Calculated properties

According to SevenNet-0 (machine-learned potential), CsScZnF₆ (No. 149) (remark: without LO-TO splitting) has a highest-frequency Γ mode without LO–TO splitting of 465 1/cm.